Calculated properties

Ge<sub>5</sub>Si (P3m1, no. 156), +0.75% (11-20) biaxial strain by GFN1-xTB (tight binding) → lowest optical phonon frequency at Γ (imaginary shown as negative) 48.97 cm^-1
hexagonal diamond Si (P6<sub>3</sub>/mmc, no. 194), +4.5% (0001) biaxial strain by SCC-DFTB (tight binding) → lowest optical phonon frequency at Γ (imaginary shown as negative) 127.3 cm^-1